Computed values

## NH4NaLi2Lu3Be2F17 (R3)
DFT-r2SCAN results
energy of formation: -3.22 eV/atom

## MoB(001)/HgF2(100) interface
r²SCAN+rVV10 results
remark: this method failed a lab check: work of separation
work of separation: 2.19 J/m²

## In2Se3-tet on HfSSe
r²SCAN+rVV10 with HSE06 band edges results
electron barrier from the lower sheet into the upper: 0.761 eV

## InxGa1−xAs (x = 0.9375)/AlAs1−xSbx (x = 0.25) heterojunction, strained to In0.75Al0.25As (001)
HSE06+SOC results
electron barrier from the first layer into the second: 0.889 eV
hole barrier from the first layer into the second: 0.144 eV
calculated first layer's gap: 0.333 eV
calculated second layer's gap: 1.37 eV

## PtSi(011)/LiF(100) interface
r²SCAN+rVV10 results
remark: this method failed a lab check: work of separation
work of separation: 0.290 J/m²

## Ge9 K2 Rb2 (I4mm)
DFT-r2SCAN results
calculated band gap: 1.37 eV

## HfN(100) contact to single-layer SnO
r²SCAN+rVV10 results
unrelaxed work of separation: 1.09 J/m²
spacing: 2.97 Å
work function of the contact: 2.25 eV
change of vacuum level on adding the sheet: 1.30 eV

## CaTiO3(100) on CuGaS2(110)
r²SCAN+rVV10 with HSE06 band edges results
valence offset (film less substrate): -2.91 eV
conduction offset (film less substrate): -1.16 eV

## Zn(0001)/GaP(111)B interface
r²SCAN+rVV10 results
remark: this method failed a lab check: work of separation
work of separation: 1.41 J/m²

## F-43m CdS(110) on R3m BaTiO3(11-20)
r²SCAN+rVV10 results
work of separation: 1.15 J/m²
shortest distance across: 2.54 Å
interface dipole: 1.00 eV

## TiO2(100) [P42/mnm] on cubic GaN(100)
r²SCAN+rVV10 with HSE06 band edges results
valence offset (film less substrate): -0.236 eV
conduction offset (film less substrate): 0.134 eV
expt.: the interface of GaN with TiO2: valence band offset = 0.09 eV (GaN's edge is the higher, oxidised Ti film, XPS), conduction band offset = 0.34 eV (GaN's edge is the higher, oxidised Ti film, XPS)

## P63/mmc AuSn(10-10) on P63/mmc WS2(0001)
r²SCAN+rVV10 with HSE06 band edges results
remark: this method failed a lab check: a barrier's change between two metals on one substrate
electron barrier: 0.542 eV
hole barrier: 0.962 eV

## SiO2(001) [I-42d] on Ba3SiO5(001), lattice match 3
r²SCAN+rVV10 with HSE06 band edges results
valence offset (film less substrate): -3.94 eV
conduction offset (film less substrate): -1.06 eV

## BaF2(110) on LaYO3(001)
r²SCAN+rVV10 with HSE06 band edges results
valence offset (film less substrate): -4.11 eV
conduction offset (film less substrate): -1.63 eV

## NaCl(100)/PbTi3O7(001) interface
r²SCAN+rVV10 results
work of separation: 0.381 J/m²
shortest distance across: 2.40 Å
interface dipole: -0.627 eV

## film of Ir(001) on HfO2(210) (polar orthorhombic hafnia type)
r²SCAN+rVV10 results
spacing: 2.08 Å